DFT results

[optB88-vdW] Cd3SbCl3 (Pm-3m) (remark: without LO-TO splitting): highest Γ-point phonon frequency = 168 1/cm
[r2SCAN+D3(BJ)] SnPt4Te10 (C2/m), at 3 GPa: a = 22.20 Å, cell parameter along the b axis = 4.039 Å, lattice parameter c = 8.756 Å, ρ_calc = 9.708 g/cc, average nearest-neighbor distance = 2.703 Å
[HISS] TiSiC2 (P-4m2): V/N = 11.5 Å3/atom
[hybrid DFT (HSE06)] NaCaLuF6 (P3): theoretical min. direct gap = 9.812 eV
[DFT (r2SCAN)] GeSe2 (I-42d), at 6 GPa: theoretical Eg = 1.14 eV; vs measured: GeSe2 (amorphous) at ambient pressure: optical gap 2.25 eV
[HISS+SOC] Ru2PtNiAl4 (P4mm): V/N = 13.0 Å3/atom
[DFT-PBEsol] Ba2LaTaO6 (P21/c), under +2.25% shear between [001] and [010] (remark: doubtful): mh* (harmonic average over directions) = 1.502 m0
[DFT-PBEsol] SrCuSeF (P4/nmm), on the lattice of SrCuSF (remark: doubtful): mh* (harmonic average over directions) = 0.591 m0